DFT results

| Compound | Space group | Method | Shear modulus [GPa] | Young's modulus [GPa] |
|---|---|---|---|---|
| PtAlSb | F4̄3m, cubic | DFT-r2SCAN | 26 | 72 |
| V3CrAl2C2 | P3m1 | DFT-r2SCAN | 136 | 321 |